Calculated properties

1. α-Al$_{2}$O$_{3}$(0001) slab with O exchanged for 2 F at a density of 5.1 per nm², starting from the clean surface, recoil ejection of AlF from the surface, collective outward-normal kick to AlF including bridging ligands, 2 Al-O, 2 Al-F and 1 F-Al surface bonds, Al 1.70 Å below the highest atom, 1.37 nm² cell, 0 K: r²SCAN mean Al–O anchoring bond length, pre-kick 1.79 angstrom, mean Al–F anchoring bond length, pre-kick 1.87 angstrom, initial length of the F–Al bond to the surface 1.88 angstrom, r(Al–F) within the group, before the kick 1.82 angstrom, net Bader (AIM) charge on the group in the pre-recoil state 1.66 e, atoms-in-molecules (AIM) charge on the kicked Al before the impulse 2.52 e